| formula | symmetry | system | theory | remark | result |
|---|---|---|---|---|---|
| MgO | Fm-3m | Ti on Mg's site next to a vacancy of Mg, charge +2, spin 1, about C2v symmetry, nucleus: O with 6 Mg at 2.08 to 2.14 Å, 2.94 Å from the atom with the most spin, mean of 2 alike | hybrid DFT (HSE06) | HSE06, which gave the structure, may spread the hole too far | isotropic ¹⁷O hyperfine coupling a -1.07 MHz; axial ¹⁷O hyperfine coupling b (A∥ = a + 2b) -2.72 MHz; quadrupole coupling eQVzz/h of ¹⁷O -0.78 MHz; field-gradient asymmetry η 0.51; net spin on the atom (in its Voronoi cell) 0.030 electrons; net s spin on the atom (in its PAW sphere) 0.001 electrons |
| monoclinic ZrO2 | P2_1/c, no. 14 | (Si_Zr + Nb_Zr) complex, charge -1, spin 1, about C1 symmetry, nucleus: O with 3 Zr at 2.14 to 2.22 Å and 1 Nb at 2.21 Å, 2.21 Å from the atom with the most spin | DD-PBE0 on HSE06 geometries | - | isotropic ¹⁷O hyperfine coupling a 0.84 MHz; axial ¹⁷O hyperfine coupling b (A∥ = a + 2b) -2.40 MHz; quadrupole coupling eQVzz/h of ¹⁷O -1.11 MHz; net spin on the atom (in its Voronoi cell) 0.054 electrons |
| wurtzite ZnO | P63mc | Tc on Zn's site, charge +1, spin 2, about Cs symmetry, nucleus: O with 3 Zn at 1.95 to 1.98 Å and 1 Tc at 2.19 Å, 2.19 Å from the atom with the most spin | hybrid DFT (HSE06) | - | isotropic ¹⁷O hyperfine coupling a -21.0 MHz; axial ¹⁷O hyperfine coupling b (A∥ = a + 2b) -2.21 MHz; quadrupole coupling eQVzz/h of ¹⁷O -0.90 MHz; field-gradient asymmetry η 0.42; net spin on the atom (in its Voronoi cell) 0.158 electrons; net s spin on the atom (in its PAW sphere) 0.010 electrons |
| alpha-Al2O3 | R-3c, no. 167 | vanadium-for-Al substitution, charge 0, spin 1, about C3 symmetry, nucleus: O with 4 Al at 1.85 to 1.97 Å, 3.89 Å from the atom with the most spin, mean of 3 alike | hybrid DFT (HSE06) | - | isotropic ¹⁷O hyperfine coupling a -0.42 MHz; axial ¹⁷O hyperfine coupling b (A∥ = a + 2b) -0.21 MHz; quadrupole coupling eQVzz/h of ¹⁷O 2.33 MHz; field-gradient asymmetry η 0.46; net spin on the atom (in its Voronoi cell) 0.000 electrons |
| rutile TiO2 | P42/mnm | Os on Ti's site, charge +2, spin 1, about C2h symmetry, nucleus: O with 3 Ti at 1.90 to 1.97 Å, 5.44 Å from the atom with the most spin, mean of 2 alike | DD-PBE0 on HSE06 geometries | - | isotropic ¹⁷O hyperfine coupling a -1.15 MHz; axial ¹⁷O hyperfine coupling b (A∥ = a + 2b) -0.09 MHz; quadrupole coupling eQVzz/h of ¹⁷O 1.41 MHz; net spin on the atom (in its Voronoi cell) 0.001 electrons |
| beta-Ga2O3 | C2/m | F on O's site next to Fe on Ga's site, charge 0, spin 2, on the O site with 3 Ga at a mean 1.91 Å and the Ga site with 6 O at a mean 2.00 Å, about C1 symmetry, nucleus: O with 3 Ga at 1.86 to 2.01 Å and 1 Fe at 2.19 Å, 2.19 Å from the atom with the most spin, mean of 2 alike | PBEsol on HSE06 geometries | - | isotropic ¹⁷O hyperfine coupling a -9.55 MHz; axial ¹⁷O hyperfine coupling b (A∥ = a + 2b) -2.06 MHz; net spin on the atom (in its Voronoi cell) 0.059 electrons |
| alpha-quartz SiO2 | - | (K_i + Ge_Si) complex, charge 0, spin 1/2, about C1 symmetry, nucleus: O with 2 Si at 1.60 to 1.63 Å, 4.32 Å from the atom with the most spin | DD-PBE0 on HSE06 geometries | this charge is never the stable one | isotropic ¹⁷O hyperfine coupling a -4.84 MHz; axial ¹⁷O hyperfine coupling b (A∥ = a + 2b) -1.61 MHz; quadrupole coupling eQVzz/h of ¹⁷O -5.04 MHz; net spin on the atom (in its Voronoi cell) 0.009 electrons |
| HfO2 | Pca21 | La on Hf's site next to a vacancy of O, charge 0, spin 1/2, on the O site with 3 Hf at a mean 2.10 Å, about C1 symmetry, nucleus: O with 4 Hf at 2.04 to 2.25 Å, 5.47 Å from the atom with the most spin | hybrid DFT (HSE06) | the electron may be partly the host's own | isotropic ¹⁷O hyperfine coupling a -8.62 MHz; axial ¹⁷O hyperfine coupling b (A∥ = a + 2b) -1.46 MHz; quadrupole coupling eQVzz/h of ¹⁷O -1.05 MHz; field-gradient asymmetry η 0.30; net spin on the atom (in its Voronoi cell) 0.009 electrons; net s spin on the atom (in its PAW sphere) 0.001 electrons |
| bixbyite In2O3 | Ia-3, no. 206 | (O_i + Hf_In) complex, charge 0, spin 1/2, on the In site with 6 O at a mean 2.19 Å, about C1 symmetry, nucleus: O with 3 In at 2.11 to 2.23 Å and 1 Hf at 2.16 Å, 2.49 Å from the atom with the most spin | r2SCAN on HSE06 geometries | this charge is never the stable one; in a test radical the isotropic part was over 25% off the all-electron value | isotropic ¹⁷O hyperfine coupling a -8.14 MHz; axial ¹⁷O hyperfine coupling b (A∥ = a + 2b) -5.00 MHz |
| hexagonal La2O3 | - | (v_La + Hf_La) complex, charge -3, spin 1/2, about C1 symmetry, nucleus: O with 4 La at 2.32 to 2.45 Å, 4.65 Å from the atom with the most spin | r2SCAN on HSE06 geometries | not fully relaxed; probably depends on the cell's size; in a test radical the isotropic part was over 25% off the all-electron value | isotropic ¹⁷O hyperfine coupling a -4.36 MHz; axial ¹⁷O hyperfine coupling b (A∥ = a + 2b) -4.06 MHz |
| InGaZnO4 | P2/m | N on O's site next to a vacancy of In, Ga and Zn ordered in rows, charge +1, spin 1/2, on the In site with 6 O at a mean 2.19 Å and the O site with 1 Ga and 3 In at a mean 2.15 Å, about C1 symmetry, nucleus: O with 1 N at 1.37 Å and 2 In at 2.21 to 2.26 Å, 1.37 Å from the atom with the most spin | PBEsol on HSE06 geometries | - | isotropic ¹⁷O hyperfine coupling a -11.9 MHz; axial ¹⁷O hyperfine coupling b (A∥ = a + 2b) -24.8 MHz; quadrupole coupling eQVzz/h of ¹⁷O -9.89 MHz; net spin on the atom (in its Voronoi cell) 0.144 electrons |
| HfZrO4 | Pc | La on Zr's site next to Y on Zr's site, polar orthorhombic phase, Hf and Zr in alternate (001) planes, charge -1, spin 1/2, about C1 symmetry, nucleus: O with 1 Hf at 2.06 Å, 1 O at 2.12 Å, 1 Y at 2.23 Å and 1 La at 2.29 Å, with the most spin | PBEsol on HSE06 geometries | this charge is never the stable one | isotropic ¹⁷O hyperfine coupling a -37.2 MHz; axial ¹⁷O hyperfine coupling b (A∥ = a + 2b) -71.6 MHz; quadrupole coupling eQVzz/h of ¹⁷O -7.32 MHz; net spin on the atom (in its Voronoi cell) 0.452 electrons |
| cubic Y2O3 | - | (O_i + O_i) complex, charge -1, spin 1/2, about C1 symmetry, nucleus: O with 1 O at 1.46 Å and 3 Y at 2.29 to 2.40 Å, part of the defect, 4.46 Å from the atom with the most spin | hybrid DFT (HSE06) | this charge is never the stable one | isotropic ¹⁷O hyperfine coupling a -1.25 MHz; axial ¹⁷O hyperfine coupling b (A∥ = a + 2b) -0.53 MHz; quadrupole coupling eQVzz/h of ¹⁷O -18.6 MHz; field-gradient asymmetry η 0.08; net spin on the atom (in its Voronoi cell) 0.003 electrons; net p spin on the atom (in its PAW sphere) 0.002 electrons |
| tetragonal GeO2 | - | point defect Y_Ge, charge 0, spin 1/2, about Cs symmetry, nucleus: O with 2 Ge at 1.93 to 1.96 Å and 1 Y at 2.30 Å, with the most spin | r2SCAN on HSE06 geometries | in a test radical the isotropic part was over 25% off the all-electron value | isotropic ¹⁷O hyperfine coupling a -58.3 MHz; axial ¹⁷O hyperfine coupling b (A∥ = a + 2b) -75.7 MHz |